{"formula": "gaseous TaCl3(NMe2)", "case": "name: trichloro(dimethylamido)tantalum", "xc": "binary-encounter-Bethe (BEB) theory on G0W0 levels//ωB97X-D3(BJ)", "remark": "not checked against measurements", "total cross section for ionization by electron impact at 8 eV [Å²]": 0.158, "total cross section for ionization by electron impact at 10 eV [Å²]": 0.463, "total cross section for ionization by electron impact at 12 eV [Å²]": 1.03, "total cross section for ionization by electron impact at 15 eV [Å²]": 3.97, "total cross section for ionization by electron impact at 20 eV [Å²]": 9.55, "total cross section for ionization by electron impact at 30 eV [Å²]": 17.0}
{"formula": "gaseous Sn(NH2)", "case": "name: amidotin", "xc": "binary-encounter-Bethe (BEB) theory on G0W0 levels//ωB97X-D3(BJ)", "remark": "not checked against measurements", "total cross section for ionization by electron impact at 8 eV [Å²]": 0.468, "total cross section for ionization by electron impact at 10 eV [Å²]": 1.12, "total cross section for ionization by electron impact at 12 eV [Å²]": 2.07, "total cross section for ionization by electron impact at 15 eV [Å²]": 3.32, "total cross section for ionization by electron impact at 20 eV [Å²]": 5.08, "total cross section for ionization by electron impact at 30 eV [Å²]": 6.99}
{"formula": "gaseous TaO(OH)", "case": "name: hydroxooxotantalum", "xc": "binary-encounter-Bethe (BEB) theory on G0W0 levels//ωB97X-D3(BJ)", "remark": "not checked against measurements; spin-contaminated", "total cross section for ionization by electron impact at 8 eV [Å²]": 0.0970, "total cross section for ionization by electron impact at 10 eV [Å²]": 0.726, "total cross section for ionization by electron impact at 12 eV [Å²]": 1.28, "total cross section for ionization by electron impact at 15 eV [Å²]": 2.48, "total cross section for ionization by electron impact at 20 eV [Å²]": 4.38, "total cross section for ionization by electron impact at 30 eV [Å²]": 6.73}
{"formula": "gaseous RhCp(NH3)", "case": "name: ammine(cyclopentadienyl)rhodium", "xc": "binary-encounter-Bethe (BEB) theory on G0W0 levels//ωB97X-D3(BJ)", "remark": "not checked against measurements", "total cross section for ionization by electron impact at 8 eV [Å²]": 1.05, "total cross section for ionization by electron impact at 10 eV [Å²]": 2.97, "total cross section for ionization by electron impact at 12 eV [Å²]": 4.90, "total cross section for ionization by electron impact at 15 eV [Å²]": 8.20, "total cross section for ionization by electron impact at 20 eV [Å²]": 13.2, "total cross section for ionization by electron impact at 30 eV [Å²]": 20.1}
{"formula": "gaseous HfMe", "case": "name: methylhafnium", "xc": "binary-encounter-Bethe (BEB) theory on Hartree-Fock orbitals with an ωB97M-V threshold", "remark": "not checked against measurements; its ionization threshold is unsure", "total cross section for ionization by electron impact at 8 eV [Å²]": 0.967, "total cross section for ionization by electron impact at 10 eV [Å²]": 2.33, "total cross section for ionization by electron impact at 12 eV [Å²]": 3.52, "total cross section for ionization by electron impact at 15 eV [Å²]": 5.03}
{"formula": "gaseous MoMe(CO)2", "case": "name: dicarbonyl(methyl)molybdenum", "xc": "binary-encounter-Bethe (BEB) theory on G0W0 levels//ωB97X-D3(BJ)", "remark": "not checked against measurements", "total cross section for ionization by electron impact at 8 eV [Å²]": 0.102, "total cross section for ionization by electron impact at 10 eV [Å²]": 0.978, "total cross section for ionization by electron impact at 12 eV [Å²]": 2.07, "total cross section for ionization by electron impact at 15 eV [Å²]": 3.72, "total cross section for ionization by electron impact at 20 eV [Å²]": 7.23, "total cross section for ionization by electron impact at 30 eV [Å²]": 12.0}
{"formula": "gaseous Ni(vtms)(CO)3", "case": "name: tricarbonyl(vinyltrimethylsilane)nickel", "xc": "binary-encounter-Bethe (BEB) theory on Hartree-Fock orbitals with an ωB97M-V threshold", "remark": "not checked against measurements; its ionization threshold is unsure", "total cross section for ionization by electron impact at 8 eV [Å²]": 0.0329, "total cross section for ionization by electron impact at 10 eV [Å²]": 0.235, "total cross section for ionization by electron impact at 12 eV [Å²]": 0.625, "total cross section for ionization by electron impact at 15 eV [Å²]": 1.96, "total cross section for ionization by electron impact at 20 eV [Å²]": 6.35, "total cross section for ionization by electron impact at 30 eV [Å²]": 14.5}
{"formula": "gaseous SnEt3", "case": "name: triethyltin", "xc": "binary-encounter-Bethe (BEB) theory on G0W0 levels//ωB97X-D3(BJ)", "remark": "not checked against measurements", "total cross section for ionization by electron impact at 8 eV [Å²]": 0.140, "total cross section for ionization by electron impact at 10 eV [Å²]": 0.772, "total cross section for ionization by electron impact at 12 eV [Å²]": 1.80, "total cross section for ionization by electron impact at 15 eV [Å²]": 4.43, "total cross section for ionization by electron impact at 20 eV [Å²]": 9.99, "total cross section for ionization by electron impact at 30 eV [Å²]": 17.5}
{"formula": "gaseous Fe(iPr-amd)", "case": "name: (N,N'-diisopropylacetamidinato)iron", "xc": "binary-encounter-Bethe (BEB) theory on G0W0 levels//ωB97X-D3(BJ)", "remark": "not checked against measurements; a ground state's spin is unsure", "total cross section for ionization by electron impact at 8 eV [Å²]": 0.540, "total cross section for ionization by electron impact at 10 eV [Å²]": 1.47, "total cross section for ionization by electron impact at 12 eV [Å²]": 2.55, "total cross section for ionization by electron impact at 15 eV [Å²]": 5.44, "total cross section for ionization by electron impact at 20 eV [Å²]": 11.8, "total cross section for ionization by electron impact at 30 eV [Å²]": 21.2}
{"formula": "gaseous InHEt", "case": "name: ethylhydridoindium", "xc": "binary-encounter-Bethe (BEB) theory on G0W0 levels//ωB97X-D3(BJ)", "remark": "not checked against measurements", "total cross section for ionization by electron impact at 8 eV [Å²]": 0.164, "total cross section for ionization by electron impact at 10 eV [Å²]": 0.656, "total cross section for ionization by electron impact at 12 eV [Å²]": 1.32, "total cross section for ionization by electron impact at 15 eV [Å²]": 2.69, "total cross section for ionization by electron impact at 20 eV [Å²]": 5.21, "total cross section for ionization by electron impact at 30 eV [Å²]": 8.55}
{"formula": "gaseous SrF", "case": "name: strontium monofluoride", "xc": "binary-encounter-Bethe (BEB) theory on G0W0 levels//ωB97X-D3(BJ)", "remark": "not checked against measurements", "total cross section for ionization by electron impact at 8 eV [Å²]": 1.62, "total cross section for ionization by electron impact at 10 eV [Å²]": 2.60, "total cross section for ionization by electron impact at 12 eV [Å²]": 3.22, "total cross section for ionization by electron impact at 15 eV [Å²]": 4.16, "total cross section for ionization by electron impact at 20 eV [Å²]": 5.14, "total cross section for ionization by electron impact at 30 eV [Å²]": 5.91}
{"formula": "gaseous WCl(OH)", "case": "name: chloro(hydroxo)tungsten", "xc": "binary-encounter-Bethe (BEB) theory on G0W0 levels//ωB97X-D3(BJ)", "remark": "not checked against measurements; a ground state's spin is unsure", "total cross section for ionization by electron impact at 8 eV [Å²]": 0.168, "total cross section for ionization by electron impact at 10 eV [Å²]": 0.894, "total cross section for ionization by electron impact at 12 eV [Å²]": 1.72, "total cross section for ionization by electron impact at 15 eV [Å²]": 3.38, "total cross section for ionization by electron impact at 20 eV [Å²]": 6.02, "total cross section for ionization by electron impact at 30 eV [Å²]": 9.20}